r2SCAN+rVV10 run on Bi5F [I-4m2] finished: volumetric mass density = 10.04 g cm⁻³, formation energy ΔE_cp relative to the most competing phases = 214 meV per atom, cohesive energy = 2.65 eV/atom, D(E_F) = 0.40 per eV per atom
r2SCAN+rVV10 run on CdCl2 [Pnnm] finished: volumetric mass density = 4.17 g cm⁻³, formation energy ΔE_cp relative to the most competing phases = 17 meV per atom, cohesive energy = 2.73 eV/atom [experiment: CdCl2 (R-3m): density = 4.05 g/cm³ (given as relative density), cohesive energy = 2.53 eV per atom]
r2SCAN meta-GGA run on Na3PO4 [Pmn2_1] finished: volumetric mass density = 2.51 g cm⁻³, formation energy ΔE_cp relative to the most competing phases = 13 meV per atom, cohesive energy = 4.60 eV/atom [experiment: Na3PO4 (P-421c): cohesive energy = 3550.7 kJ/mol, or 4.6 eV per atom (enthalpy of atomisation at 298.15 K)]
DFT (PBE) run on CoGe [P-62m] finished: volumetric mass density = 7.83 g cm⁻³, cohesive energy = 4.60 eV/atom, D(E_F) = 0.30 per eV per atom [experiment: CoGe (Ni3Sn4 type, C2/m): density = 8.24 g/cm³ (pycnometric)]